Calculated properties

compound	space group	case	method	remark	Fermi surface area (both spin channels included) [Å⁻²]	average Fermi velocity [×10⁵ m/s]	Fermi-level DOS per atom [states/(eV atom)]
L11 PtCu	-	-	DFT (r2SCAN)	not checked against measurements	37.0	8.68	0.371
C49 titanium disilicide	Cmcm, No. 63	-	r²SCAN with spin–orbit coupling	not checked against measurements	13.4	5.10	0.249
W2CoB2	Immm	-	r²SCAN with spin–orbit coupling	not checked against measurements	27.8	3.95	0.506
rhodium silicide	Pnma, No. 62	-	RPBE	not checked against measurements	10.3	3.35	0.301
CrB-type tantalum monoboride	-	-	DFT-PBEsol	not checked against measurements	21.6	7.57	0.208
LuPt₂Si₂	I4/mmm, No. 139	-	RPBE	not checked against measurements; the lattice has imaginary phonons at 295 K in one or more functionals	26.9	5.89	0.577
Ru₂Al₃	I4/mmm, No. 139	-	DFT-PBEsol	not checked against measurements	18.3	6.36	0.253
YPd₂Si₂	I4/mmm, No. 139	-	RPBE	not checked against measurements	26.6	6.61	0.457
C15 Al₂Ca	-	-	r²SCAN with spin–orbit coupling	not checked against measurements	26.1	8.65	0.408
Mg₂Ni₃Si	R-3m, No. 166	-	DFT-PBEsol	not checked against measurements	18.2	4.31	0.410
D022 titanium trialuminide	-	Al3Ti-type structure	DFT-PBEsol	not checked against measurements	21.3	5.29	0.420
δ-AuSn	P6₃/mmc, No. 194	-	RPBE	not checked against measurements	26.5	11.7	0.358
Pt₇Cu	Fm-3m, No. 225	-	hybrid DFT (HSE06)	not checked against measurements; this method has a lower state, which isn't used	54.8	6.74	0.990
filled Re3B-type V₃PN	-	-	RPBE	not checked against measurements	29.0	2.78	0.811
LaPd	Cmcm, No. 63	-	TASK	not checked against measurements	25.4	6.25	0.668
AlB2-type scandium diboride	P6/mmm, No. 191	-	LAK	not checked against measurements	28.4	6.85	0.273
Pd₃In	Pm-3m, No. 221	-	DFT-PBEsol	not checked against measurements	32.1	5.44	0.829
ZrNiAl-type HfRuP	-	-	hybrid DFT (HSE06)	not checked against measurements; the lattice has imaginary phonons at 295 K in one or more functionals	15.8	3.60	0.523
Ta2AlC MAX phase	P63/mmc	-	DFT (r2SCAN)	not checked against measurements	22.1	7.09	0.313
NiB	Cmcm	-	hybrid DFT (HSE06)	not checked against measurements	28.3	7.87	0.187
hcp magnesium metal	P6₃/mmc, No. 194	-	TASK	not checked against measurements	20.3	11.5	0.282
Li₂PtIn	F-43m, No. 216	-	TASK	not checked against measurements	31.8	10.7	0.315
CsCl-type ScRu	-	-	RPBE	not checked against measurements	47.4	6.80	0.967
Rh₂Si	Pnma, No. 62	-	hybrid DFT (HSE06)	not checked against measurements; this method has a lower state, which isn't used	19.0	3.58	0.512